rhombohedral Zr2Hf2C3N (R-3m), -1% biaxial strain in the (0001) plane by PET-OMat-S (machine-learned potential) => energy relative to the unstrained cell 3.994 meV/atom, mean in-plane stress, positive in tension -5.169 GPa
trigonal Co2PdPtNi2 intermetallic (P3m1), +1.6% uniaxial strain along [0001], other dimensions held by EAM (force field) => energy relative to the unstrained cell 2.627 meV/atom, uniaxial stress, positive in tension 4.186 GPa
Mg4GeSiO8 (P3m1), -1.6% uniaxial strain along [0001] by rigid-ion Morse (force field) => energy relative to the unstrained cell 2.438 meV/atom, uniaxial stress, positive in tension -4.368 GPa
orthorhombic CoAgCu2 intermetallic (Pmm2), +1.6% uniaxial strain along [001] by PET-OMat-S (machine-learned potential) => energy relative to the unstrained cell 0.970 meV/atom, uniaxial stress, positive in tension 1.478 GPa
BaTiO3 (Amm2), +1.5% biaxial strain in the (001) plane by rigid-ion Morse (force field) (remark: doubtful) => energy relative to the unstrained cell 6.061 meV/atom, mean in-plane stress, positive in tension 4.928 GPa
CsCl-type ZrCu, -3% biaxial strain in the (111) plane by SevenNet-0 (machine-learned potential) => energy relative to the unstrained cell 15.76 meV/atom, mean in-plane stress, positive in tension -4.982 GPa
tetragonal RbAgO (rubidium silver oxide) (I4/mmm), -1.5% biaxial strain in the (001) plane by PBEsol => energy relative to the unstrained cell 2.406 meV/atom, mean in-plane stress, positive in tension -1.034 GPa
tetragonal CdHgS2 (cadmium mercury sulfide) (P-4m2), +6.75% shear strain between [110] and [001] by r2SCAN => energy relative to the unstrained cell 8.797 meV/atom, shear stress 1.635 GPa
trigonal TiCoNiSi6 (titanium cobalt nickel silicide) (P3m1), +2% uniaxial strain along [1-100] by PBEsol => energy relative to the unstrained cell 2.295 meV/atom, uniaxial stress, positive in tension 2.978 GPa
cubic Ga4SbAs3 (P-43m), -3% uniaxial strain along [110] by GFN1-xTB (tight binding) => energy relative to the unstrained cell 5.543 meV/atom, uniaxial stress, positive in tension -2.420 GPa
monoclinic Y2Sc3N5 (yttrium scandium nitride) (C2/m), +1.6% uniaxial strain along [100], other dimensions held by MACE-MPA-0 (machine-learned potential) => energy relative to the unstrained cell 4.101 meV/atom, uniaxial stress, positive in tension 6.310 GPa
ferroelectric orthorhombic ZrO2, -1.5% biaxial strain in the (001) plane, other dimensions held by LDA => energy relative to the unstrained cell 9.172 meV/atom, mean in-plane stress, positive in tension -9.291 GPa